First-principles data

LAK on r²SCAN geometries run on amorphous In-Ga oxide (In:Ga = 1:1), O atom (bonded to 3 In and 1 Ga; to 2 In and 1 Ga without the defect; 3.58 Å from the defect) at an O vacancy with one H 3.4 Å away (charge -1; as H on metal; the missing O was bonded to 3 In and 1 Ga; the metals nearest to the vacant site are In at 1.5 Å, In at 2.0 Å, Ga at 2.2 Å, In at 3.3 Å and Ga at 3.6 Å) (remark: such values missed their lab check; a learned potential made the glass; metals trap two of the electrons, and in HSE06 such forms are almost never as stable as charge +1) finished: quadrupole coupling C_Q of ¹⁷O = 2.36 MHz
HSE06 on r²SCAN geometries run on amorphous In-Ga-O with In:Ga = 2:1, O atom (of a hydroxyl; neighbours In at 2.09 Å (which has 4 O), In at 2.35 Å (7 O), In at 2.53 Å (6 O); H at 0.974 Å; 0.97 Å from the defect) at interstitial H (charge -1; as a hydroxyl; nearest metals Ga at 2.3 Å, In at 2.4 Å, In at 2.5 Å, In at 2.7 Å and In at 2.8 Å) (remark: such values missed their lab check; a learned potential made the glass; it may ionize in a larger cell; metals trap two of the electrons, and in HSE06 such forms are almost never as stable as charge +1; the sign means little, as η is near 1) finished: quadrupole coupling C_Q of ¹⁷O = -3.52 MHz, field-gradient asymmetry η = 0.99
HSE06 on r²SCAN geometries run on amorphous In-Zn-O with In:Zn = 1:5, O atom (bonded to 4 Zn; 1.80 Å from the defect) at interstitial H (charge -1; as a hydroxyl; nearest metals Zn at 2.5 Å, Zn at 2.5 Å, Zn at 2.6 Å, Zn at 2.7 Å and In at 2.9 Å) (remark: such values missed their lab check; a learned potential made the glass; it may ionize in a larger cell; metals trap two of the electrons, and in HSE06 such forms are almost never as stable as charge +1; includes a lasting rearrangement of the glass) finished: quadrupole coupling C_Q of ¹⁷O = -2.25 MHz
r2SCAN run on amorphous InGaZnO_x (In/Ga/Zn molar ratio 3/2/1), O atom (of a hydroxyl; neighbours Ga at 2.07 Å (which has 4 O), In at 2.20 Å (6 O), In at 2.26 Å (7 O); H at 0.979 Å; 0.98 Å from the defect) at interstitial H (charge -1; as a hydroxyl; nearest metals Ga at 2.6 Å, Ga at 2.6 Å, In at 2.6 Å, Ga at 2.6 Å and In at 2.7 Å) (remark: such values missed their lab check; a learned potential made the glass; it may ionize in a larger cell; metals trap two of the electrons, and in HSE06 such forms are almost never as stable as charge +1) finished: quadrupole coupling C_Q of ¹⁷O = -5.72 MHz, field-gradient asymmetry η = 0.58
r2SCAN run on amorphous InGaZnO_x (In/Ga/Zn molar ratio 4/1/1), O atom (bonded to 2 In and 1 Ga; 2.73 Å from the defect) at interstitial H (charge +1; as a hydroxyl; nearest metals Zn at 2.5 Å, In at 2.6 Å, In at 2.6 Å, In at 3.3 Å and Zn at 3.4 Å) (remark: such values missed their lab check; a learned potential made the glass) finished: quadrupole coupling C_Q of ¹⁷O = 5.33 MHz, field-gradient asymmetry η = 0.27
LAK on r²SCAN geometries run on amorphous Ga₂O₃, O atom (bonded to 3 Ga; 3.75 Å from the defect) at interstitial H (charge -1; as H on metal; nearest metals Ga at 1.5 Å, Ga at 2.4 Å, Ga at 3.1 Å, Ga at 3.2 Å and Ga at 3.3 Å) (remark: such values missed their lab check; a learned potential made the glass; usually not the lowest form at this charge) finished: quadrupole coupling C_Q of ¹⁷O = 4.93 MHz
r2SCAN run on amorphous InGaZnO_x (In/Ga/Zn molar ratio 3/1/1), O atom (bonded to 4 In; to 3 In and 1 Ga without the defect; 2.18 Å from the defect) at an O vacancy with one H 2.8 Å away (charge -1; as H on metal; the missing O was bonded to 3 In and 1 Ga; the metals nearest to the vacant site are Ga at 1.4 Å, In at 2.0 Å, In at 2.5 Å, In at 3.6 Å and Ga at 3.9 Å) (remark: such values missed their lab check; a learned potential made the glass; metals trap two of the electrons, and in HSE06 such forms are almost never as stable as charge +1) finished: quadrupole coupling C_Q of ¹⁷O = 3.48 MHz, field-gradient asymmetry η = 0.75
r2SCAN run on amorphous InGaZnO_x (In/Ga/Zn molar ratio 2/1/3), O atom (bonded to 3 In and 1 Ga; 3.00 Å from the defect) at an O vacancy holding one H (charge -1; as H on metal; the missing O was bonded to 1 Ga and 3 Zn; nearest metals Ga at 1.8 Å, Zn at 1.9 Å, Zn at 2.5 Å, Zn at 2.9 Å and Zn at 3.3 Å) (remark: such values missed their lab check; a learned potential made the glass; it may ionize in a larger cell; metals trap two of the electrons, and in HSE06 such forms are almost never as stable as charge +1; the sign means little, as η is near 1) finished: quadrupole coupling C_Q of ¹⁷O = 1.95 MHz, field-gradient asymmetry η = 0.92
HSE06 on r²SCAN geometries run on amorphous InGaZnO_x (In/Ga/Zn molar ratio 1/3/6), O atom (bonded to 1 In and 3 Zn at 1.94 to 2.29 Å), quenched sample no. 7, free of defects (remark: such values missed their lab check; a learned potential made the glass) finished: quadrupole coupling C_Q of ¹⁷O = 2.99 MHz
HSE06 on r²SCAN geometries run on amorphous Ga-Zn-O with Ga:Zn = 2:1, O atom (bonded to 2 Ga and 1 Zn; 3.96 Å from the defect) at interstitial H (charge -1; as a hydroxyl; nearest metals Ga at 2.4 Å, Ga at 2.6 Å, Ga at 2.8 Å, Ga at 2.9 Å and Ga at 3.1 Å) (remark: such values missed their lab check; a learned potential made the glass; metals trap two of the electrons) finished: quadrupole coupling C_Q of ¹⁷O = 7.00 MHz
r2SCAN run on amorphous In-Ga oxide (In:Ga = 1:2), O atom (bonded to 1 In and 2 Ga at 1.89 to 2.06 Å), defect-free, quenched sample 3 (remark: such values missed their lab check; a learned potential made the glass) finished: quadrupole coupling C_Q of ¹⁷O = 4.59 MHz, field-gradient asymmetry η = 0.59
r2SCAN run on amorphous In-Ga oxide (In:Ga = 1:5), O atom (bonded to 3 Ga; 2.78 Å from the defect) at an O vacancy holding one H (charge -1; as H on metal; the missing O was bonded to 3 Ga; nearest metals Ga at 1.8 Å, Ga at 1.8 Å, Ga at 2.0 Å, Ga at 3.3 Å and Ga at 3.6 Å) (remark: such values missed their lab check; a learned potential made the glass; metals trap two of the electrons, and in HSE06 such forms are almost never as stable as charge +1) finished: quadrupole coupling C_Q of ¹⁷O = 4.65 MHz, field-gradient asymmetry η = 0.27